DFT results

| compound | space group | functional | result |
|---|---|---|---|
| FePt2O6 | P-31m | r2SCAN meta-GGA | Fe spin moment magnitude (with SOC) 3.84 Bohr magnetons; total spin magnetic moment with spin-orbit coupling 0.57 μB per formula unit |
| CsPuVCl6 | P312 | r2SCAN+U | Pu spin moment magnitude (with SOC) 4.56 Bohr magnetons; V spin moment magnitude (with SOC) 2.51 Bohr magnetons |
| Ce4US5 | I4/m | r2SCAN meta-GGA | Ce spin moment magnitude (with SOC) 0.97 Bohr magnetons; U spin moment magnitude (with SOC) 2.35 Bohr magnetons |
| NaYbP2S6 | P-1 | r2SCAN+rVV10 | Yb spin moment magnitude (with SOC) 0.15 Bohr magnetons; total spin magnetic moment with spin-orbit coupling 0.11 μB per formula unit |
| ThAm2O6 | P-3m1 | r2SCAN meta-GGA | Am spin moment magnitude (with SOC) 4.62 Bohr magnetons; total spin magnetic moment with spin-orbit coupling 9.67 μB per formula unit |
| K2CrPu2Se6 | C2/m | r2SCAN+rVV10 | Cr spin moment magnitude (with SOC) 3.00 Bohr magnetons; Pu spin moment magnitude (with SOC) 4.32 Bohr magnetons; total spin magnetic moment with spin-orbit coupling 11.72 μB per formula unit |
| Pb2VBr6 | R-3 | r2SCAN+U+rVV10 | V spin moment magnitude (with SOC) 2.55 Bohr magnetons |
| Na2Tl3RuO6 | C2/m | r2SCAN meta-GGA | Ru spin moment magnitude (with SOC) 0.88 Bohr magnetons; total spin magnetic moment with spin-orbit coupling 1.06 μB per formula unit |
| La6MnSb2 | P-62m | r2SCAN+rVV10 | La spin moment magnitude (with SOC) 0.37 Bohr magnetons; Mn spin moment magnitude (with SOC) 4.06 Bohr magnetons; total spin magnetic moment with spin-orbit coupling 1.25 μB per formula unit |
| K2TlFeF6 | P2_1/c | r2SCAN+U | Fe spin moment magnitude (with SOC) 4.09 Bohr magnetons |
| Na2PbTcCl8 | P2/m | r2SCAN+rVV10 | Tc spin moment magnitude (with SOC) 2.00 Bohr magnetons |
| CoIr | P-6m2 | r2SCAN meta-GGA | Co spin moment magnitude (with SOC) 2.13 Bohr magnetons; Ir spin moment magnitude (with SOC) 0.52 Bohr magnetons; total spin magnetic moment with spin-orbit coupling 2.51 μB per formula unit |
| KCoAu3(CN)6 | P312 | r2SCAN meta-GGA | Co spin moment magnitude (with SOC) 2.61 Bohr magnetons; total spin magnetic moment with spin-orbit coupling 3.00 μB per formula unit |
| RhAu5 | Cm | r2SCAN meta-GGA | Rh spin moment magnitude (with SOC) 0.84 Bohr magnetons |
| NaSn2VBr8 | P2/m | r2SCAN+U+rVV10 | V spin moment magnitude (with SOC) 1.86 Bohr magnetons |
| TlInNpCl6 | P4_2nm | r2SCAN+rVV10 | Np spin moment magnitude (with SOC) 2.73 Bohr magnetons |
| K2Cu2VTe4 | C222 | r2SCAN+rVV10 | V spin moment magnitude (with SOC) 1.44 Bohr magnetons; total spin magnetic moment with spin-orbit coupling 1.02 μB per formula unit |
| Rb3LaNp2O9 | P-3m1 | r2SCAN+U | Np spin moment magnitude (with SOC) 1.00 Bohr magnetons |
| monoclinic double perovskite Sr2YbNbO6 | - | r2SCAN meta-GGA | Yb spin moment magnitude (with SOC) 0.86 Bohr magnetons |
| Zr3TaFe4 | P4/mmm | r2SCAN meta-GGA | Fe spin moment magnitude (with SOC) 1.47 Bohr magnetons |
| Ta2FeCo | Amm2 | r2SCAN meta-GGA | Fe spin moment magnitude (with SOC) 0.58 Bohr magnetons; Co spin moment magnitude (with SOC) 0.66 Bohr magnetons; total spin magnetic moment with spin-orbit coupling 0.11 μB per formula unit |
| MgMnRhPt | F-43m | r2SCAN meta-GGA | Mn spin moment magnitude (with SOC) 3.96 Bohr magnetons; Rh spin moment magnitude (with SOC) 0.44 Bohr magnetons; Pt spin moment magnitude (with SOC) 0.26 Bohr magnetons; total spin magnetic moment with spin-orbit coupling 4.58 μB per formula unit |
| BiVO3F | P2_1/c | r2SCAN+U | V spin moment magnitude (with SOC) 0.73 Bohr magnetons; total spin magnetic moment with spin-orbit coupling 1.00 μB per formula unit |
| MgInPuCl6 | P-31c | r2SCAN+rVV10 | Pu spin moment magnitude (with SOC) 4.55 Bohr magnetons; total spin magnetic moment with spin-orbit coupling 4.86 μB per formula unit |